Computed values

Hf2SiAs3 (P-4m2), (001) surface by RPBE → N adsorption energy (RPBE) 0.67 eV
vanadium iron boride V2FeB2 (P4/mbm), (201) slab by RPBE → N adsorption energy (RPBE) -1.23 eV
W-Co compound WCo (P63/mmc), (10-10) slab by RPBE → N adsorption energy (RPBE) -1.73 eV
Ta4C3N (100) (Pm-3m) by RPBE → N adsorption energy (RPBE) -0.06 eV
Er-Pd-Ga compound Er2PdGa3 (Cm), (20-1) slab, slab: large by RPBE → N adsorption energy (RPBE) -1.04 eV, adsorption energy of NH2 calculated with the RPBE functional -0.93 eV, RPBE adsorption energy difference ΔE_N − ΔE_NH2 -0.12 eV
Th5PSe4 (I4/mmm), (001) surface by RPBE → N adsorption energy (RPBE) -0.82 eV
ZnInGeAs3 (C2221) by RPBE (remark: +1.55 eV on another face) → N adsorption energy (RPBE) 1.78 eV
CsCl-type LuZn (110) by RPBE → N adsorption energy (RPBE) -1.45 eV